HSE06 predicts that orthorhombic Rb₂CrF₅ [Pnma, No. 62] has a theoretical direct gap E_g^dir of 5.77 eV. HSE06 gives tetragonal PbTiO₄ [I4₁md, No. 109] a theoretical direct gap E_g^dir of 2.52 eV, a theoretical E_gap with SO coupling of 2.55 eV and a theoretical smallest direct gap including spin–orbit coupling (SOC) of 2.55 eV. r2SCAN+rVV10 predicts that K2Zn2MnTe4 [C2/m] has a theoretical direct gap E_g^dir of 1.01 eV and a theoretical E_gap with SO coupling of 1.01 eV. HSE06 predicts that trigonal MgSb₄Se₇ [P3̄m1, No. 164] has a theoretical direct gap E_g^dir of 0.51 eV, a theoretical E_gap with SO coupling of 0.37 eV and a theoretical smallest direct gap including spin–orbit coupling (SOC) of 0.37 eV. r2SCAN+rVV10 predicts that monoclinic C₄H₇N₃O [P2₁/c, No. 14] has a theoretical direct gap E_g^dir of 5.14 eV. HSE06 predicts that orthorhombic CaCuScSe₃ [Cmcm, No. 63] has a theoretical direct gap E_g^dir of 1.75 eV and a theoretical E_gap with SO coupling of 1.44 eV. HSE06 predicts that tetragonal ReIn₂H₅ [I4mm, No. 107] has a theoretical direct gap E_g^dir of 2.10 eV, a theoretical E_gap with SO coupling of 1.68 eV and a theoretical smallest direct gap including spin–orbit coupling (SOC) of 2.01 eV. HSE06 predicts that monoclinic Na₂BaInF₈ [P2/m, No. 10] has a theoretical direct gap E_g^dir of 2.77 eV.